{"compound": "trigonal Al6Se5S", "space_group": "P3m1", "method": "LDA", "harmonic average of the effective mass of holes over crystal directions [m_e]": 0.576}
{"compound": "monoclinic As2SO2", "space_group": "C2", "system": "ε_biax = +4.5% in the (001) plane", "method": "rev-vdW-DF2", "harmonic average of the effective mass of holes over crystal directions [m_e]": 1.058, "E_strain [meV/atom]": 14.89, "half-trace of the in-plane stress tensor (compression negative) [GPa]": 2.671}
{"compound": "triclinic C17H22B10", "space_group": "P-1", "system": "P = 1 GPa", "method": "r2SCAN+D3(BJ)-ATM", "remark": "doubtful: the cell isn't fully relaxed", "harmonic average of the effective mass of holes over crystal directions [m_e]": 3.814}
{"compound": "rhombohedral Ga4AlAsN6", "space_group": "R3", "method": "r2SCAN+rVV10", "harmonic average of the effective mass of holes over crystal directions [m_e]": 1.413}
{"compound": "S2As2O9", "space_group": "P21/c", "system": "at 2 GPa", "method": "r2SCAN+D3(BJ)", "remark": "doubtful", "harmonic average of the effective mass of holes over crystal directions [m_e]": 2.082}
{"compound": "LaGeNbO6", "space_group": "P-31c", "method": "TM", "remark": "doubtful", "harmonic average of the effective mass of holes over crystal directions [m_e]": 3.361}
{"compound": "tetragonal Na3MoO4", "space_group": "I-42m", "method": "r2SCAN", "remark": "doubtful", "harmonic average of the effective mass of holes over crystal directions [m_e]": 4.754}
{"compound": "tetragonal GeSe2", "space_group": "P41212", "system": "under +4.5% shear between [100] and [001]", "method": "LDA", "harmonic average of the effective mass of holes over crystal directions [m_e]": 0.382, "median optical excitation energy [eV]": 3.571, "E_strain [meV/atom]": 4.254, "shearing stress (τ) [GPa]": 1.204}
{"compound": "HfPtO4", "space_group": "Cmmm", "method": "MS-B86bl", "remark": "doubtful", "harmonic average of the effective mass of holes over crystal directions [m_e]": 1.677}
{"compound": "NbS2H", "space_group": "R3m", "method": "rVV10", "harmonic average of the effective mass of holes over crystal directions [m_e]": 1.072, "arithmetic mean of the Voigt and Reuss shear moduli [GPa]": 33.85, "isotropic Young's modulus in the Voigt–Reuss–Hill (VRH) scheme [GPa]": 85.10, "elastic tensor component C11 [GPa]": 215.2, "elastic tensor component C12 [GPa]": 69.90}
{"compound": "rhombohedral GaIn3AlN5", "space_group": "R3m", "method": "r2SCAN", "harmonic average of the effective mass of holes over crystal directions [m_e]": 0.227, "arithmetic mean of the Voigt and Reuss shear moduli [GPa]": 68.26, "isotropic Young's modulus in the Voigt–Reuss–Hill (VRH) scheme [GPa]": 179.0, "elastic tensor component C11 [GPa]": 263.2, "elastic tensor component C12 [GPa]": 104.5}
{"compound": "hexagonal ZnTe", "space_group": "P6422", "system": "ε_biax = -2% in the (10-10) plane", "method": "r2SCAN", "harmonic average of the effective mass of holes over crystal directions [m_e]": 0.191, "E_strain [meV/atom]": 7.693, "half-trace of the in-plane stress tensor (compression negative) [GPa]": -2.354, "measured": "unstrained ZnTe (zincblende, F-43m): hole mass 0.6 m_e"}
{"compound": "triclinic C8H7BrS2", "space_group": "P-1", "method": "LDA", "harmonic average of the effective mass of holes over crystal directions [m_e]": 2.501}
{"compound": "triclinic Ta2In2O2BrCl7", "space_group": "P1", "method": "rev-vdW-DF2", "harmonic average of the effective mass of holes over crystal directions [m_e]": 0.614}
{"compound": "trigonal Ba3As2S8", "space_group": "P-3m1", "system": "ε_biax = -0.75% in the (0001) plane", "method": "LDA", "harmonic average of the effective mass of holes over crystal directions [m_e]": 0.696}
{"compound": "monoclinic C8H7SbO2", "space_group": "P21", "method": "HSE06+D3(BJ)", "remark": "doubtful", "harmonic average of the effective mass of holes over crystal directions [m_e]": 4.745}
{"compound": "monoclinic AsOF", "space_group": "Cc", "system": "P = 4 GPa", "method": "r2SCAN+D3(BJ)", "remark": "doubtful", "harmonic average of the effective mass of holes over crystal directions [m_e]": 1.688}
{"compound": "Ba2Lu2O5", "space_group": "Ima2", "system": "+0.75% biaxial strain in the (100) plane", "method": "PBEsol", "remark": "doubtful", "harmonic average of the effective mass of holes over crystal directions [m_e]": 0.863}
{"compound": "Sn4GeTe5", "space_group": "I4", "system": "+2% biaxial strain in the (001) plane", "method": "PBEsol", "remark": "doubtful: the gap is so narrow that the bands may be inverted", "harmonic average of the effective mass of holes over crystal directions [m_e]": 0.140}
{"compound": "hexagonal KLuO2", "space_group": "P63/mmc", "method": "WC", "harmonic average of the effective mass of holes over crystal directions [m_e]": 1.194}
{"compound": "C3Cl3N3", "space_group": "C2/c", "method": "r2SCAN+D4", "harmonic average of the effective mass of holes over crystal directions [m_e]": 1.783}
{"compound": "C6H4Br2O2Se", "space_group": "Pc", "system": "at 2 GPa", "method": "r2SCAN+D3(BJ)-ATM", "remark": "doubtful", "harmonic average of the effective mass of holes over crystal directions [m_e]": 3.849}
{"compound": "rhombohedral Cd4Hg3S6Se", "space_group": "R3m", "method": "r2SCAN", "harmonic average of the effective mass of holes over crystal directions [m_e]": 0.190}
{"compound": "Mg2Cd2S3Se", "space_group": "R3m", "system": "on the lattice of Mg2Zn2S3Se", "method": "PBEsol", "harmonic average of the effective mass of holes over crystal directions [m_e]": 0.465, "median optical excitation energy [eV]": 6.397}